DFT results

[ωB97M-V with measured sublimation enthalpies and rev-vdW-DF2's formation energy of the solid] the reaction 7/3 Al(C2H5)3(g) + RuCl4(g) → RuAl(s) + 4/3 AlCl3(g) + 7 C2H4(g) + 7/2 H2(g) (remark: this method missed its lab check): reaction enthalpy at 298 K = -2.53 eV
[PBE0-D3(BJ) on r2SCAN+rVV10 geometries] Al₂SiO₅ in non-crystalline form, reaction Si-O + H2 → Si-H + H-O of one molecule with one Si-O bond, single site picked for low TS energy, d(Si–O) = 1.57 Å, attacked Si coordination 4 O, leaving O coordination 1 Si + 1 Al, ∠Si–O–Al = 147° (remark: barely checked against measurements; a learned potential made the glass; other bonds change too; probably about 0.2 eV too low, to judge by coupled cluster on molecules; the search is unsure in glasses with a metal; the highest of 2 saddles; the attacked bond doesn't fully break): transition-state energy relative to the gas-phase molecule and pristine glass = 1.42 eV, E_act with respect to the molecule's most favorable state next to the bond = 1.37 eV
[r2SCAN+rVV10] Ga₁/h-BN monolayer (single adatom) (remark: this method missed its lab check on metal adatoms): Eb of the adatom relative to the free atom (negative = bound) = -0.323 eV
[r2SCAN+rVV10//rev-vdW-DF2] Al(CH3)Cl2 adsorbed on Al-terminated D023-ZrAl3(110) (remark: the same calculation in rev-vdW-DF2 missed its lab check): Ead (negative = bound) = -2.04 eV, formation energy w.r.t. Al(s) + CH₄(g) + HCl(g) + H₂(g) = -3.59 eV
[optB88-vdW//rev-vdW-DF2] the reaction Mo(PhEt)2* → Mo(PhEt)* + PhEt* on Mo(110) precovered with 0.6 PhEt per nm², 1.75 nm² cell, PhEt: ethylbenzene (remark: the same calculation in rev-vdW-DF2 missed its lab check on clean surfaces' barriers; the path may rise further; any barrier to entering the layer is left out; only an estimate, as no saddle converged): transition-state energy relative to the gas-phase reactant = -1.03 eV
[r2SCAN ΔSCF on r2SCAN+rVV10 geometries] hydroxylated (001) face of monoclinic-phase HfO₂ bearing 7.6 bridging OH groups per square nanometer, Cl atom (in Cl5Si2; bonded to Si, and to Hf of the surface; accepting an H bond from O) of the adsorbed product of the step O-H* + Si2Cl6 → O-Si(SiCl3)Cl2* + HCl (SiCl3 = trichlorosilyl), adsorption density 0.95 nm⁻² (remark: not checked against measurements; the product may have lower forms): Cl 2p3/2 binding energy shift relative to Cl bonded to Si in gas-phase Si₂Cl₆ = -2.54 eV, ΔBE_initial(Cl 2p3/2) vs. Cl bonded to Si in Si₂Cl₆(g) = -1.12 eV, final-state component ΔE_final of the Cl 2p3/2 shift from Cl bonded to Si in Si₂Cl₆ gas = -1.42 eV
[HISS] O at an interstitial site near the interface between the WSe₂ monolayer and its amorphous HfO₂ overlayer, 0.1 Å into the monolayer WSe2 from interface 1, bonded to 1 Hf + 1 Se at charge 0, bonded to 3 Hf at charge -2 (remark: one site in one model; shallow levels aren't counted; the defect moves or rebonds away from this site; its depth differs with its charge): thermodynamically stable charge state over the entire 1L-WSe₂ band gap = -2 e
[optB88-vdW on rev-vdW-DF2 geometries] bare Ta(110) surface, ordered monolayer of the carboxylic acid C9H18O2 (R-COOH → RCOO* + ½ H2, R = octyl) (remark: not checked against measurements; a small difference, which magnifies errors; at one density or more, a carboxylate has bent over, and binds through its carbon too): incremental reaction energy per added molecule (4.35 → 5.21 nm⁻², negative if exothermic) = -3.1 eV
[HSE] vacant arsenic site near the boundary between the Al₂O₃ overlayer and indium-terminated InAs(001), d = 2.0 Å from interface 1 on the InAs side, upper InAs (001) face with cation termination contacting Al₂O₃, 4×In coordination (remark: one site in one model; includes a wider rearrangement of the stack; the defect moves or rebonds away from this site; not converged with the cell's size; this method missed its lab check): effective correlation energy U for defect charge q = -2 = -0.74 eV
[HSE] 4H-SiC in P63mc, N on C's site next to interstitial N, in its lowest form at each charge (remark: not checked against measurements): change in defect formation energy at -1.5% volumetric strain under hydrostatic deformation, charge state +1, Fermi level at the VBM = 180 meV, change in defect formation energy at +1.5% volumetric strain under hydrostatic deformation, charge state +1, Fermi level at the VBM = -172 meV, formation energy at -2% (001) biaxial strain relative to the unstrained crystal, charge state +1, Fermi level at the valence band maximum = 558 meV, formation energy at +2% (001) biaxial strain relative to the unstrained crystal, charge state +1, Fermi level at the valence band maximum = -417 meV, change in defect formation energy at -1% strain under uniaxial stress along [100] for charge state +1, most favorable orientation, Fermi level at the VBM = 55 meV, change in defect formation energy at +1% strain under uniaxial stress along [100] for charge state +1, most favorable orientation, Fermi level at the VBM = -122 meV
[HSE] wurtzite AlN, Al-site Hf adjacent to a N vacancy (HfAl–VN), charge +1, spin 1/2, about Cs symmetry, nucleus: Al with 3 N at 1.86 to 1.89 Å, 2.98 Å from the atom with the most spin (remark: the isotropic part lacks core polarization): ²⁷Al principal hyperfine constant Aii (smallest in magnitude) = -26.2 MHz, principal ²⁷Al hyperfine coupling of second-largest magnitude = -28.2 MHz, principal ²⁷Al hyperfine coupling of largest magnitude = -33.8 MHz
[LAK on r2SCAN geometries] germanium-doped InAlP₂ (P-4m2) with [Ge_In] = 1.4×10²¹ cm⁻³ (12.5% of that sublattice), chemically ordered alloy, periodic neutral impurities, r2SCAN lattice of the undoped host, spin-orbit coupling neglected (remark: not checked against measurements): M_tot per dopant = 0.94 μ_B, atom-resolved magnetic moment M(Ge) = 0.18 μ_B, spin magnetic moment on the atoms coordinating Ge = 0.28 μ_B
[DD-r2SCAN] wurtzite GaN, Ga-site Ca adjacent to Ga-site Fe (CaGa–FeGa), lowest-energy configuration for each charge state (remark: not checked against measurements): P_min (q = 0), lowest principal value of the elastic dipole tensor Pij (P > 0 for expansion) = 10.6 eV, median of the three elastic dipole tensor eigenvalues for the defect with charge 0 (positive when the crystal tends to expand) = 16.1 eV, largest principal value of the elastic dipole tensor in charge state 0 (positive for lattice expansion) = 16.1 eV
[HSE06 on r2SCAN geometries] a-In-Zn-O (cation ratio In:Zn = 2:1), In atom (bonded to 6 O; 3.75 Å from the defect) at an O vacancy (charge +2; the missing O was bonded to 3 In; nearest metals In at 2.3 Å, In at 2.7 Å, In at 2.8 Å, Zn at 2.9 Å and Zn at 3.0 Å) (remark: such values missed their lab check, which had only other elements; a learned potential made the glass; includes a lasting rearrangement of the glass): QCC C_Q for In-115 = 166 MHz
[rev-vdW-DF2//r2SCAN+rVV10] H-terminated Si₀.₇₅Ge₀.₂₅(001)-(2×1) apart from the reaction site, reaction Ge2H6(g) → GeH3* + GeH3* (dissociative adsorption) at the two atoms of one dimer (bare Si and bare Si), surface supercell of 2.41 nm² (remark: r2SCAN+rVV10 missed its lab check on barriers; a lower path may exist; a structure isn't fully relaxed; one random arrangement of the alloy): transition-state energy relative to the adsorbed state = 0.83 eV, transition-state energy relative to the separated reactants = 0.32 eV, overall energy barrier (largest rise from any state to a later one) = 0.83 eV
[HSE] an O vacancy in amorphous In-Sn oxide (In:Sn = 5:1) (remark: a learned potential made the glass; not checked against measurements): standard deviation across sites of the minimum activation energy for a single vacancy jump, in the +2 charge state = 0.42 eV
[r²SCAN] added Si atom in a-W₃₉Si₂₃N₃₈, largest interstitial voids as initial sites, relaxed, arithmetic mean over sites (remark: not checked against measurements; a learned potential made the glass; the glass settled further at some sites): insertion energy relative to bulk Si = -0.24 eV
[r2SCAN+rVV10] Co_5 supported on non-terminated Si(100) with a p(2×2) buckled-dimer structure (remark: this method missed its lab check; reactions weren't searched for, so a lower one may exist): energy of a surface-bond-breaking form relative to the ground-state intact form = -1.42 eV
[RPBE ΔSCF on r2SCAN+rVV10 geometries] Pt(111)-(2×2) with 0.25 ML of O in fcc sites, C atom (in C8H10O2Ru; bonded to O and Ru, and to Pt of the surface; one of 2 alike) of the adsorbed product of the step Ru(dmbd)(CO)3 → Ru(dmbd)(CO)2* + CO* (dmbd = 2,3-dimethylbutadiene), adsorption density 0.94 nm⁻² (remark: not checked against measurements; the program warned about the relaxation's electronic state; the product may have lower forms): chemical shift ΔEb of the C 1s photoelectron line, aligned to vacuum by adding the pre-adsorption work function and referred to C attached to O and Ru in gas-phase Ru(dmbd)(CO)₃ = -1.60 eV
[PBE0-D3(BJ)//ωB97X-D3(BJ)] product-side complex on the gas-phase silylation pathway from RhCl₃ + SiHCl₃ to Rh(SiCl₃)Cl₂ + HCl, multiplicity = 1 (remark: not checked against measurements; a ground state's spin is unsure): relative enthalpy at 298 K (vs. separated reactants) = -157.7 kJ/mol
[rev-vdW-DF2 on r2SCAN+rVV10 geometries] amorphous Y2Si2O7, one H2 molecule, at one cell's lowest site, centred 2.44 Å from the nearest atom of the undisturbed glass, closest contact H to O 2.24 Å (remark: not checked against measurements; a learned potential made the glass): solution energy E_sol (gas-phase reference, negative = bound) = -0.07 eV
[ωB97M-V//r2SCAN+rVV10] 5-coordinated surface site of FeF₃ (01-12), vacancy left by removing a top Fe atom (originally bonded to 5 F) and 3 F, cell area 1.33 nm² (remark: not checked against measurements): change in energy once the other metal atoms can change sites = -0.69 eV
[r²SCAN] substitutional Ga on an Hf site near the amorphous HfO₂/amorphous InGa₃Zn₂O₈ interface, 1.5 Å into the amorphous HfO2 from interface 2, at a site bonded to 6 O, Fermi level at the VBM of amorphous InGa3Zn2O8, against α-Ga and hcp Hf (remark: one site in one model; not checked against measurements): E^f (q = +1) = 6.71 eV, E^f (q = -1) = 7.42 eV
[r2SCAN+rVV10] Ir(111)-(2×2) with 0.25 ML of O in fcc sites, Cl atom (in ClSn; bonded to Sn) of reacted SnCl4 (split into ClSn (on Ir) and 3 × Cl (on Ir)), adsorption density 0.98 nm⁻² (remark: other products may be lower): d(Cl–Sn) = 2.31 angstrom, vertical position with respect to the top non-H surface atom prior to adsorption = 3.3 angstrom